Simulation summary

crystal, symmetry, case, functional, remark, result
Cl on O's site in amorphous In-Ga-Zn oxide (In:Ga:Zn = 4:2:3), -, "mean over sites, Fermi level at the conduction band minimum, against ½Cl2 and ½O2", DFT-HSE06, "a learned potential made the glass; not checked against measurements; some of its traps are shallow in r2SCAN, and may ionise in a larger cell", defect formation energy E^f[X^q] for q = -1 3.60 eV
Si₂CN₄, "Aea2, orthorhombic", "O interstitial, with the pure elements as reservoirs", r²SCAN with HSE06 band edges, a lower state may be missing; not checked against measurements, formation energy with the Fermi level at midgap 0.37 eV; equilibrium charge state for a mid-gap Fermi level -2 e
"HF/hydroxylated Y₂O₃(111) (bixbyite, 1.0 HF per nm² adsorbed on a surface with 3.1 bridging OH per nm²)", -, 1.94 nm² cell, r²SCAN+rVV10, -, "Bader charge state (average net charge) of newly added F attached to 3 Y -0.86 e; mean bonded F-Y interatomic distance, added F attached to 3 Y 2.473 Å"
ScRh₆P₄, "P6̄, hexagonal", r2SCAN structure, r²SCAN+SOC, -, "resistivity–mean free path product for transport along a, constant-λ approximation 62.0 ×10⁻¹⁶ Ω m²; (ρ₀λ)_c, constant mean free path 16.9 ×10⁻¹⁶ Ω m²; ρ_0λ from the directionally averaged conductivity in the constant-mean-free-path approximation 32.8 ×10⁻¹⁶ Ω m²"
CaSn3, Pm-3m, r2SCAN structure, r²SCAN+SOC, the lattice has imaginary phonons at 295 K in one or more functionals, "resistivity–mean free path product, constant-λ approximation 21.1 ×10⁻¹⁶ Ω m²"
"one Mn atom on free-standing monolayer 1T-SnS2 with two S vacancies, one in each face and as close as they can be", -, -, HSE06+rVV10 on r²SCAN+rVV10 geometries, not checked against measurements, "E_b for penetration through the sheet, from the landing site 1.64 eV"
the reaction CHCC* → CCC* + H* on Al-terminated Al3Ta(110), -, -, optB88-vdW//rev-vdW-DF2, not checked against measurements, reaction energy for separately adsorbed reactants and products 0.36 eV
amorphous In-Ga-Zn oxide (In:Ga:Zn = 1:1:4), -, "O atom (bonded to 1 In and 2 Ga; 2.81 Å from the defect) at interstitial H (charge -1; as H on metal; nearest metals Zn at 1.6 Å, Zn at 1.7 Å, Zn at 2.9 Å, Ga at 3.2 Å and In at 3.5 Å)", LAK on r²SCAN geometries, such values missed their lab check; a learned potential made the glass; usually not the lowest form at this charge; includes a lasting rearrangement of the glass, ¹⁷O quadrupole coupling constant (C_Q) 4.53 MHz